First-principles data

Within DFT-r2SCAN, Mg6RhSn2 (space group P-62m) is found to have a nearest-neighbour Mg–Rh distance of 2.64 Å and a nearest-neighbour Mg–Sn distance of 3.05 Å.
Within DFT-r2SCAN, Ni2TaGa (space group P6_3/mmc) is found to have a nearest-neighbour Ni–Ga distance of 2.41 Å and a nearest-neighbour Ni–Ta distance of 2.59 Å.
NiGaGe (space group F-43m) was studied in DFT-r2SCAN, where its nearest-neighbour Ni–Ga distance equals 2.44 Å and its nearest-neighbour Ni–Ge distance equals 2.44 Å.
Sc3Rh2Pd (space group P4/mmm) was studied in DFT-r2SCAN, where its nearest-neighbour Sc–Rh distance equals 2.77 Å and its nearest-neighbour Sc–Pd distance equals 2.84 Å.
Within DFT-r2SCAN, Mg2PdGa (space group P21/m) is found to have a nearest-neighbour Pd–Ga distance of 2.58 Å and a nearest-neighbour Mg–Pd distance of 2.73 Å.
Ac4GaCl5 (space group Immm) was studied in r²SCAN+rVV10, where its nearest-neighbour Ga–Ac distance equals 3.02 Å and its nearest-neighbour Ac–Cl distance equals 3.06 Å.
Within r²SCAN+rVV10, In5P3S3 (space group Pmm2) is found to have a nearest-neighbour In–S distance of 2.40 Å and a nearest-neighbour In–P distance of 2.52 Å.
Within r²SCAN+U, K3Fe5F15 (space group Pbam) is found to have a nearest-neighbour Fe–F distance of 1.92 Å and a nearest-neighbour K–F distance of 2.71 Å.
Mn3SeI7 (space group P3m1) was studied in r²SCAN+U+rVV10, where its nearest-neighbour Mn–Se distance equals 2.57 Å and its nearest-neighbour Mn–I distance equals 2.83 Å.
CaNiIn4 (space group Cmcm) was studied in DFT-r2SCAN, where its nearest-neighbour Ni–In distance equals 2.56 Å, its nearest-neighbour spacing d(In–In) equals 2.95 Å and its nearest-neighbour Ca–In distance equals 3.28 Å.
Within r²SCAN+rVV10, In5GaCl8 (space group F-43m) is found to have a nearest-neighbour Ga–Cl distance of 2.18 Å and a nearest-neighbour In–Cl distance of 2.92 Å.
Within DFT-r2SCAN, La10In3Te3 (space group P-62m) is found to have a nearest-neighbour La–Te distance of 3.22 Å, a nearest-neighbour spacing d(La–La) of 3.26 Å and a nearest-neighbour La–In distance of 3.27 Å.
AgSbOSe (space group P2_1) was studied in DFT-r2SCAN, where its nearest-neighbour Sb–O distance equals 2.02 Å, its nearest-neighbour Ag–Se distance equals 2.57 Å and its nearest-neighbour Sb–Se distance equals 2.61 Å.
Within DFT-r2SCAN, EuOsSi (space group P4/nmm) is found to have a nearest-neighbour Os–Si distance of 2.41 Å and a nearest-neighbour Eu–Os distance of 3.12 Å.
GdCu (space group Pm-3m) was studied in DFT-r2SCAN, where its nearest-neighbour Gd–Cu distance equals 3.02 Å.
Fe3Pd4Cu2 (space group C2/m) was studied in DFT-r2SCAN, where its nearest-neighbour spacing d(Cu–Cu) equals 2.51 Å, its nearest-neighbour Pd–Cu distance equals 2.59 Å and its nearest-neighbour Fe–Pd distance equals 2.60 Å.
Ba3Ga2Sn7 (space group P2/m) was studied in DFT-r2SCAN, where its nearest-neighbour Ga–Sn distance equals 2.71 Å, its nearest-neighbour spacing d(Sn–Sn) equals 2.89 Å and its nearest-neighbour Ba–Sn distance equals 3.54 Å.
Within r²SCAN+rVV10, As2O2Cl6 (space group P2_1/c) is found to have a nearest-neighbour As–O distance of 1.73 Å and a nearest-neighbour As–Cl distance of 2.13 Å.
Within DFT-r2SCAN, NpOs2Si2 (space group I4/mmm) is found to have a nearest-neighbour Os–Si distance of 2.39 Å and a nearest-neighbour Np–Os distance of 3.20 Å.
Within r²SCAN+rVV10, CaCeAs2 (space group R-3m) is found to have a nearest-neighbour Ce–As distance of 2.91 Å and a nearest-neighbour Ca–As distance of 3.03 Å.
Within r²SCAN+rVV10, ordered Mg0.5Hg0.5Te (space group P3m1) is found to have a nearest-neighbour Hg–Te distance of 2.72 Å and a nearest-neighbour Mg–Te distance of 2.81 Å.
Within DFT-r2SCAN, Sc8CTe3S3 (space group R-3m) is found to have a nearest-neighbour Sc–C distance of 2.29 Å, a nearest-neighbour Sc–S distance of 2.53 Å and a nearest-neighbour Sc–Te distance of 2.93 Å.
ZnPd2PtO6 (space group Cmmm) was studied in DFT-r2SCAN, where its nearest-neighbour Pt–O distance equals 1.94 Å, its nearest-neighbour Pd–O distance equals 2.01 Å and its nearest-neighbour Zn–O distance equals 2.15 Å.
quaternary Heusler MnFeCoGa (space group F-43m) was studied in DFT-r2SCAN, where its nearest-neighbour Fe–Ga distance equals 2.51 Å, its nearest-neighbour Mn–Co distance equals 2.51 Å and its nearest-neighbour Mn–Fe distance equals 2.51 Å.